Calculated properties

- gas-phase reaction MoH2Cp2 + Si(OH)3(Si(OH)3) → MoH(Si(OH)3)Cp2 + SiH(OH)3, second reactant: a molecular model of an oxygen vacancy, which is an Si-Si bond; surface modeled: silica: ωB97X-D3(BJ) Mo-Si distance (new bond in the first product) 2.46 Å, Mo-Si Mayer bond order (new bond in the first product) 0.90, Hirshfeld charge on the Mo in the first product 0.32 e, Si-H distance (new bond in the second product) 1.48 Å, Si-H Mayer bond order (new bond in the second product) 0.96, Hirshfeld charge on the Si in the second product 0.51 e